Calculated properties

We ran transition-state theory on ωB97M-V//r²SCAN+rVV10 on the etch step (*O)3Si(OH) + HF(g) + H2O(g) → (*O)2SiF(OH) + *OH + H2O(g) (HF breaking the Si-O back bond, with H2O as the proton's relay) on amorphous SiO$_{2}$ surface with an OH density of 4.1 nm⁻² (at a site where one Si atom starts bonded to O at 1.59, O at 1.61, O at 1.64, O at 1.65 Å, 1.45 nm² cell) (remark: r2SCAN+rVV10 missed its lab check on barriers; one patch of a glass that a learned potential made; one site of one small amorphous model; the surface is metastable, as it has a lower form) and found that its log10 of the kinetic constant in s⁻¹ for the adsorbed molecule passing over the barrier at 25 °C is -5.0, its log10 of the kinetic constant in s⁻¹ for the adsorbed molecule passing over the barrier at 250 °C is 1.9 and its log10 of the kinetic constant in s⁻¹ for the adsorbed molecule passing over the barrier at 600 °C is 5.6.

When a free-standing (100) film of 6 cation layers cut from polar orthorhombic (Pca21) ZrO2 (polar axis c, with 1 H2O taken up on each face per 26 Å² cell) is calculated with r²SCAN+rVV10 (remark: not checked against measurements), the ratio of mid-film to bulk polar displacement along the bulk polar direction is 94 %, the in-plane cation–anion polar displacement magnitude δ$_{∥}$ at the film center is 0.270 angstrom and the magnitude of the out-of-plane cation–anion polar displacement at the film center is 0.000 angstrom.

We ran B2GP-PLYP-D3(BJ)//ωB97X-D3(BJ) on the gas-phase dissociative electron attachment e⁻ + C6H5Cl → Ph⁻ + Cl (parent molecule: chlorobenzene) (remark: not checked against measurements) and found that its thermochemical threshold E$_{th}$(0 K) is 3.07 eV.

When a Ga atom (bonded to 4 O; 3.32 Å from the defect) at an O vacancy (charge 0; the missing O was bonded to 2 Ga and 2 Zn; nearest metals Ga at 1.5 Å, Ga at 1.7 Å, Zn at 2.5 Å, Zn at 2.6 Å and Ga at 3.3 Å) in a-Ga-Zn-O (cation ratio Ga:Zn = 5:1) is calculated with DFT (r2SCAN) (remark: not checked against measurements; a learned potential made the glass; with the core hole its sign may differ), the initial-state ΔBE(Ga 1s) vs. the Ga mean in the defect-free film is 0.24 eV and the initial-state gallium 1s core-electron binding energy minus that of the same atom without the defect is 0.04 eV.

We ran harmonic transition-state theory on rev-vdW-DF2 on the reaction CH3CC* + O* → CH2CC* + OH* on W(110) (remark: this method missed its lab check on barriers) and found that its log10 of the forward rate constant in s⁻¹ at 200 °C, per site at unit coverages is -4.3, its log10 of the forward rate constant in s⁻¹ at 300 °C, per site at unit coverages is -1.3, its log10 of the forward rate constant in s⁻¹ at 400 °C, per site at unit coverages is 0.8 and its log10 of the reverse rate constant in s⁻¹ at 300 °C, per site at unit coverages is 10.8.

When the gas-phase dissociative electron attachment e⁻ + Si(OH)(OtBu)2 → Si(OH)(OtBu) + OtBu⁻ is calculated with PBE0-D3(BJ)//ωB97X-D3(BJ) (remark: not checked against measurements), the thermochemical threshold E$_{th}$(0 K) is 1.28 eV.

We ran r²SCAN-D4//rev-vdW-DF2 on solid Al(tBu)3 (molecular crystal, space group P21/c, 8 formula units per primitive cell, an ordered model of a disordered crystal) (remark: the same calculation in rev-vdW-DF2 missed its lab check on differences between like compounds) and found that its static sublimation energy without vibrational contributions is 86.5 kJ mol⁻¹, its subl. enthalpy (298 K, ΔE$_{static}$ − 2RT approximation) is 81.5 kJ mol⁻¹ and its D4 dispersion correction to the static sublimation energy is 54.5 kJ mol⁻¹.

We ran HSE06-D3(BJ)//r²SCAN+rVV10 on the reaction N-H* + HfCl4 → N-HfCl3* + HCl on β-Si$_{3}$N$_{4}$(0001) with mixed OH/NH termination (6.0 and 6.0 groups per nm², respectively) (1.50 nm² cell) (remark: r2SCAN+rVV10 missed its lab check on barriers; a higher saddle may lie on the way; a lower path may exist; other bonds change too; the slab has a lower form) and found that its ΔE$_{TS}$ (vs. separated reactants) is 1.03 eV.

We ran hybrid DFT (HSE06) on W on Zr's site in a stack of orthorhombic Hf0.5Zr0.5O2 between W(001) electrodes with 6.0 more O per nm² (2.6 Å from the electrode's outer plane at interface 1, at a site bonded to 7 O, 7.5×10¹³ per cm²) (remark: one site in one model; only its sign was checked against measurements) and found that its ΔSBH for electrons (positive = increase in effective work function) is -0.03 eV.

We ran r²SCAN+rVV10 on rev-vdW-DF2 geometries on an ordered monolayer of the amine C6H7N (R-NH2 → RNH2*, R = phenyl) on unmodified cobalt (0001) (remark: not checked against measurements; a small difference, which magnifies errors) and found that its differential reaction energy per molecule from 3.17 to 3.81 molecules/nm² (negative = favorable) is -1.0 eV and its differential reaction energy per molecule from 3.81 to 4.76 molecules/nm² (negative = favorable) is 0.4 eV.

When a Ga atom (bonded to 4 O; 3.69 Å from the defect) at interstitial H (charge -1; as a hydroxyl; nearest metals Ga at 2.3 Å, Ga at 2.6 Å, In at 2.9 Å, Ga at 2.9 Å and Zn at 3.0 Å) in amorphous InGaZnO4 (cooled at 270 K/ps) is calculated with DFT (r2SCAN) (remark: such values missed their lab check; a learned potential made the glass; metals trap two of the electrons, and in HSE06 such forms are almost never as stable as charge +1; includes a lasting rearrangement of the glass), the quadrupole interaction constant C_Q of the ⁷¹Ga nucleus is 15.9 MHz and the EFG asymmetry parameter η is 0.35.

When β-Ga2O3 (C2/m) with F on 1.11% of the O sites (6.3×10²⁰ cm⁻³) (periodic array of neutral dopants, site beside 3 Ga (1 of them tetrahedral), at the undoped r2SCAN lattice, site symmetry m, no spin-orbit coupling) is calculated with DFT (r2SCAN) (remark: the same calculation in HSE06 missed its lab check; another form is close in energy, and other methods may prefer it), the E$_{F}$ − E$_{V}$ is 3.759 eV, the blue shift of the absorption edge is 0.802 eV, the electron optical mass is 0.390 m_e and the Drude plasma frequency is 1.50 eV.

We ran rev-vdW-DF2 on Mo(OH)* + H* → Mo* + H$_{2}$O* on tetragonal MoSi$_{2}$ (112), Si-terminated surface (remark: the saddle is only one stage's, and another may be higher; DFT didn't follow the whole path) and found that its Mo-O bond length in the transition state (breaking bond) is 2.11 angstrom, its O–H distance in the transition state, forming bond is 1.35 angstrom, its ν$_{imag}$ of the transition state (magnitude, slab frozen) is 1287 cm^-1, its total net Bader charge of the adsorbed species in the TS geometry is 0.04 e and its zero-point energy correction to the forward activation energy is -0.05 eV.

We ran r²SCAN+rVV10 on HBr* on bixbyite Y$_{2}$O$_{3}$(111) fluorinated with 3.1 bridging F per nm² (coverage 0.52 per nm², intact) (remark: at best metastable, as a reacted form is lower in r2SCAN+rVV10) and found that its adsorption-induced deformation energy of the surface is 0.02 eV, its distortion energy of the adsorbate, E$_{dist}$,ads is 0.00 eV, its interaction energy between the deformed adsorbate and the deformed surface is -0.48 eV, its E$_{ads}$,nl (nonlocal dispersion part of the adsorption energy) is -0.16 eV, its ΔZPE of adsorption is 0.03 eV and its highest harmonic ν̃ of the adsorbate is 2564 cm^-1.

We ran RPBE//rev-vdW-DF2 on Al(C$_{2}$H$_{5}$)$_{2}$(acac) on Al/Ni-terminated NiAl(110) (acac: acetylacetonate) (remark: the same calculation in rev-vdW-DF2 missed its lab check) and found that its E$_{ad}$ (negative = bound) is 1.31 eV and its formation energy referenced to solid Al and gas-phase CH$_{4}$, H$_{2}$O and H$_{2}$ is 9.03 eV.

We ran r²SCAN+rVV10 on a shorted capacitor of wurtzite Al0.67Sc0.33N (0001) between Mo(110) electrodes (8 cation planes thick, ordered alloy with zigzag chains of the rarer cation, bcc Mo strained to fit the film, abrupt single-domain model, at the interface that the polarization points away from) (remark: not checked against measurements) and found that its interfacial Sc–Mo contact density (Sc in the film, Mo in the electrode) is 15.7 per nm², its closest Sc(film)···Mo(electrode) contact is 2.74 angstrom and its average Sc(film)–Mo(electrode) contact distance is 3.28 angstrom.

When the TS of the ligand exchange WCl$_{6}$(g) + AlI$_{3}$(g) → WCl$_{5}$I(g) + AlClI$_{2}$(g) (singlet path) is calculated with ωB97X-D3(BJ), the magnitude of the imaginary vibrational frequency is 57 cm^-1 and the Σq_Hirshfeld (atoms of reactant 1) is 0.29 e.

When an O vacancy near the interface of SiO$_{2}$ on Si-strained Si$_{0.5}$Ge$_{0.5}$(001) (0.7 Å into the amorphous SiO2 from interface 2, at a site bonded to 2 Si) is calculated with HISS (remark: one site in one model; includes a wider rearrangement of the stack; the carrier is trapped on other atoms nearby; not converged with the cell's size; the same calculation in HSE06 missed its lab check), the effective correlation energy U (negative for negative-U behavior), charge state -1 is -1.31 eV.

When the gas-phase protolysis Ru(EtCp)(dmpd) + CH3OH → Ru(CH3O)(EtCp) + Hdmpd (Hdmpd: 2,4-dimethyl-1,3-pentadiene, dmpd: 2,4-dimethylpentadienyl) is calculated with transition-state theory with Eckart tunneling on ωB97M-V//ωB97X-D3(BJ) (remark: this method missed its lab check on rates), the log10 of the per-collision reaction probability at 100 °C in the high-pressure limit is -20.9, the log10 of the per-collision reaction probability at 200 °C in the high-pressure limit is -16.0, the log10 of the per-collision reaction probability at 300 °C in the high-pressure limit is -13.7 and the log10 of the per-collision reaction probability at 400 °C in the high-pressure limit is -12.5.

We ran PBE0-D3(BJ)/SMD//B3LYP-D4 with no outer waters on the aqueous conversion of [TaO(C3H2O4)(OH)2(H2O)]⁻ (distorted octahedral, singlet, ligand bound by 2 carboxyl O) to [Ta(C3H2O4)(OH)4]⁻ (octahedral, singlet, ligand bound by 2 carboxyl O) (balanced by liquid water; ligand, in any protonation state: malonate) (remark: not checked against measurements) and found that its ΔG° at 25 °C is -4.9 kJ mol⁻¹.

When gaseous Si(nPr) (name: propylsilicon) is calculated with ωB97M-V//ωB97X-D3(BJ), the adiabatic electron affinity (EA_a) is 0.76 eV.

When the Si–H complex ($\mathrm{Si_{C}}$–$\mathrm{H_{i}}$) in cubic diamond (C) (charge -1, C3v symmetry) is calculated with DFT (r2SCAN), the hydrogen–silicon bond distance in the defect center is 1.389 angstrom and the total magnetic moment (spin contribution) is 0 μB.

We ran DFT (r2SCAN) on F at the fcc Ir Σ5 (310)[001] symmetric tilt GB (substituting for Ir 1.2 Å from the boundary plane, one solute atom per 0.94 nm²) (remark: this method missed its lab check) and found that its energy change on moving the solute from a substitutional site in bulk Ir to the segregation site is -1.05 eV.

We ran DFT (r2SCAN) on an In atom (with a share of the trapped electrons; neighbours O at 2.20, 2.21, 2.27, 2.30 and 2.32 Å; nearest metal Zn at 2.91 Å; 2.67 Å from the defect) at interstitial H (charge -1; as a hydroxyl; nearest metals Zn at 2.3 Å, Zn at 2.5 Å, In at 2.7 Å, In at 2.9 Å and In at 2.9 Å) in a-In-Zn-O (cation ratio In:Zn = 2:1) (remark: such values missed their lab check, which had only other elements; a learned potential made the glass; it may ionize in a larger cell; metals trap two of the electrons, and in HSE06 such forms are almost never as stable as charge +1; includes a lasting rearrangement of the glass) and found that its quadrupole coupling constant C_Q of ¹¹⁵In is 142 MHz and its EFG asymmetry parameter η is 0.58.